* gaseous tetrakis(diethylamido)hafnium (Hf(NEt2)4), Hf atom (bonded to 4 N), gas phase, single molecule: PBEsol ΔSCF on r2SCAN+rVV10 geometries (remark: its lab check passed, but lacked some of these elements; its calibration, in a metal, may not carry over; less sure for a transition metal in a compound) Hf 4f7/2 XPS binding energy on the vacuum scale with single-line experimental calibration 19.78 eV
* bare monoclinic HfO2(-111), surface Hf atom (bonded to 6 O, and to N of the adsorbate; 0.9 Å below the adsorbate-free surface's top heavy atom) beside reacted SiH2(NHtBu)2 (split into C4H12NSi (on Hf and O) and C4H10N (on Hf)), coverage 0.76 per nm²: r2SCAN ΔSCF on r2SCAN+rVV10 geometries (remark: its lab check passed, but had no case like this; its calibration, in a metal, may not carry over; other products may be lower; less sure for a transition metal in a compound) Hf 4f7/2 core ionization energy (relative to the vacuum level of the surface with no adsorbate, calibrated using one experimental peak) 21.84 eV
* hydroxylated (0001) surface of hexagonal La<sub>2</sub>O<sub>3</sub> with 10.0 OH groups per nm², Hf atom (in C6H16HfN2; bonded to 2 N, and to 3 O of the surface) of the adsorbed product of the step O-H* + O-Hf(NEtMe)3* → (O)2Hf(NEtMe)2* + HNEtMe (earlier: Hf(NEtMe)4 binds at O-H and loses NEtMe as HNEtMe), adsorbate coverage of 0.83 per nm²: HSE06 ΔSCF on r2SCAN+rVV10 geometries (remark: its lab check passed, but had no case like this; one of several forms of this termination; the surface is metastable, as it has a lower form; its calibration, in a metal, may not carry over; the product may have lower forms; a little less sure, as it converged slowly; less sure for a transition metal in a compound) Hf 4f7/2 core ionization energy (relative to the vacuum level of the surface with no adsorbate, calibrated using one experimental peak) 18.45 eV
* F–Si(100)(2×1) with one Si–F bond per dimer atom, Hf atom (in Cl3Hf; bonded to 3 Cl, and to 3 F of the surface) of reacted HfCl4 (split into Cl3FHf (with F from the slab, on F) and Cl (on Si)), adsorbate coverage of 0.85 per nm²: HSE06 ΔSCF on r2SCAN+rVV10 geometries (remark: its lab check passed, but had no case like this; its calibration, in a metal, may not carry over; other products may be lower; less sure for a transition metal in a compound) Hf 4f7/2 core ionization energy (relative to the vacuum level of the surface with no adsorbate, calibrated using one experimental peak) 23.45 eV
* (101)-oriented α-cristobalite SiO<sub>2</sub> with a single-silanol surface concentration of 4.9 × 10¹⁴ cm⁻², Hf atom (in Cl3HHfLaO2; bonded to O and 3 Cl, and to O of the surface) of the adsorbed product of the step La-O-H* + HfCl4 → La-O-HfCl3* + HCl (earlier: LaCp3 binds at O-H and loses Cp as CpH, then H2O replaces the grafted group's Cp with OH, releasing CpH (twice)), adsorbate coverage of 0.61 per nm²: PBEsol ΔSCF on r2SCAN+rVV10 geometries (remark: its lab check passed, but had no case like this; its calibration, in a metal, may not carry over; the product may have lower forms; less sure, as electrons probably drifted into a level that the hole pulls down; less sure for a transition metal in a compound) Hf 4f7/2 core ionization energy (relative to the vacuum level of the surface with no adsorbate, calibrated using one experimental peak) 22.08 eV
* gaseous tetraisopropoxohafnium (Hf(OiPr)4), Hf atom (bonded to 4 O), gas phase, single molecule: HSE06 ΔSCF on r2SCAN+rVV10 geometries (remark: its lab check passed, but lacked some of these elements; its calibration, in a metal, may not carry over; less sure for a transition metal in a compound) Hf 4f7/2 XPS binding energy on the vacuum scale with single-line experimental calibration 21.23 eV
* β-Si<sub>3</sub>N<sub>4</sub>(0001) termination carrying 6.0 NH<sub>2</sub> + 6.0 NH per nm², Hf atom (in H6HfN3; bonded to 3 N, and to 3 N of the surface) of the adsorbed product of the step N-HfCl(NH2)2* + NH3 → N-Hf(NH2)3* + HCl (earlier: HfCl4 binds at N-H and loses Cl as HCl, then NH3 replaces the grafted group's Cl with NH2, releasing HCl (twice)), adsorbate coverage of 0.67 per nm²: r2SCAN ΔSCF on r2SCAN+rVV10 geometries (remark: its lab check passed, but had no case like this; its calibration, in a metal, may not carry over; the product may have lower forms; less sure for a transition metal in a compound) Hf 4f7/2 core ionization energy (relative to the vacuum level of the surface with no adsorbate, calibrated using one experimental peak) 19.20 eV
* adsorbate-free Ru (0001) facet, Hf atom (bonded to 4 Br, and to 4 Ru of the surface) of intact adsorbed HfBr4, adsorbate coverage of 0.99 per nm²: r2SCAN ΔSCF on r2SCAN+rVV10 geometries (remark: its lab check passed, but had no case like this; its calibration, in a metal, may not carry over; less sure for a transition metal in a compound) E<sub>B</sub>(Hf 4f7/2) (E<sub>F</sub> = 0, calibrated to one experimental line) 15.31 eV